Task: estimate the B3LYP-D4/C-PCM result for the first transition state in the aqueous cleavage of the Si-Ge bond of SiH2(GeH3)-GeH3 (a cluster model of SiGe) by F⁻ (2 further explicit waters, etchant at 1 mol/L, associative path; at this point: Si-F forms).
Answer: length of the Si–Ge bond to the leaving group 2.383 Å, absolute value of the imaginary frequency 90 cm-1, Si···F distance for the bond being formed 2.375 Å and angle between the incoming and leaving groups at the reaction center 78 °

Q: What does B3LYP-D4/C-PCM give for intermediate 2 for OH⁻/N(CH3)4⁺ cleavage of the Si–Ge bond in Si(GeH3)2(OH)–GeH3, a cluster model of SiGe, in water (3 further explicit waters, etchant at 1 mol/L, its parts already together, associative path; at this point: with the bond broken and a new group on the center)?
A: The length of the Si–Ge bond to the leaving group is 4.354 Å.